Calculated properties

DFT-r2SCAN predicts that a strontium-for-carbon substitution in 4H-SiC (site 2a, first coordination shell 4 × Si, average site–Si distance 1.89 Å) (remark: this charge state isn't settled) has a nearest-neighbor Sr-Si distance (charge state +2) of 2.54 Å and a magnitude of the Sr displacement from its lattice site for defect charge +2 of 0.92 Å.